When Cd_Ga (next to 2 As, 1 P and 1 Sb) in Ga₆PAs₃Sb₂ (#5) (1 in 24) is calculated with SevenNet-l3i5 (machine-learned potential), the energy of substitution is 0.35 eV.
We ran DFT-HSE06 on Zn3CdAs4O14 (P1) and found that its calculated E_g is 3.88 eV.
When Hf_Ba in tetragonal BaO₂ (1 in 16) is calculated with DFT-HSE06 (remark: doubtful: the cells may differ in a second way, such as a distortion that only some of them made, so their differences needn't come from the stated change), the energy of substitution is -1.22 eV.
When the (11-20) face of Zr₄CuC₂N (#166) (8.2 Å film) is calculated with DFT-r2SCAN, the E_surf is 2.50 J/m2.
We ran DFT-PBEsol on Te substituting for Se in Co3Sn2Se2 (R-3m) (1 in 8) (remark: doubtful: the smearing may have much effect on the result) and found that its net μ_spin per cell is 3.198 μ_B and its largest on-site spin moment is 0.285 μ_B.
We ran DFT-PBEsol on Li₂SnI₄ (#2) and found that its lattice parameter a is 4.383 angstrom, its unit-cell edge length b is 7.323 angstrom and its lattice parameter c is 8.135 angstrom.
We ran DFT-r2SCAN on the (110) surface of Rb3As2 (C2/c) (12.6 Å film) and found that its mean density of states in a window of roughly ±0.2 eV centred on E_F is 0.971 states/eV per atom.
We ran BEEF-vdW on Nb_Ti[0] in TiNb₄C₄ (#87) (36-atom cell, from the pure elements) (remark: doubtful: it includes the strain energy of another functional's geometry) and found that its energy of formation is 0.56 eV.
When CoPt₅Cu₄ (#123) is calculated with MACE-MPA-0 (machine-learned potential), the bulk elastic modulus is 187 GPa.
When the (100) face of Au₆Ag₂Zn₃ (#12) (13.9 Å film) is calculated with DFT-r2SCAN, the average nearest-neighbor distance is 2.686 angstrom, the z_max − z_min of the slab's atomic positions is 12.83 angstrom and the shortest interatomic distance is 2.559 angstrom.
We ran DFT-PBEsol on P substituting for Sn (site 5 of 5) in Sn5Ge3Si4 (Pm) (1 in 10) and found that its mean density of states in a window of roughly ±0.4 eV centred on E_F is 0.191 states/eV per atom.
We ran DFT-HSE06 on a (10-10) thin film of Pt (about 10 Å thick, with Ag for the outermost Pt) and found that its mean density of states in a window of roughly ±0.2 eV centred on E_F is 0.393 states/eV per atom.
When ZrSn₃S₄Se₄ (#12) is calculated with MACE-MPA-0 (machine-learned potential), the Voigt–Reuss–Hill shear modulus is 17.61 GPa, the polycrystalline Young's modulus (Hill) is 44.17 GPa and the Hill-averaged Poisson ratio is 0.254.
When Lu3Te2SeH3 (R32) is calculated with PET-OMAD-S (machine-learned potential), the V/N is 16.9 A^3/atom.
We ran vdW-DF2 on UNiSb₂ (#129) and found that its mean density of states in a window of roughly ±0.2 eV centred on E_F is 1.049 states/eV per atom, its spin polarisation of the electronic states near the Fermi level is 57.74 % and its largest on-site spin moment is 1.840 μ_B.
We ran SevenNet-0 (machine-learned potential) on SrIrZn₂ (#166) and found that its Voigt–Reuss–Hill shear modulus is 15.60 GPa, its polycrystalline Young's modulus (Hill) is 43.53 GPa, its C11 is 120.1 GPa, its C12 is 75.12 GPa, its C13 is 42.32 GPa and its C33 is 87.51 GPa.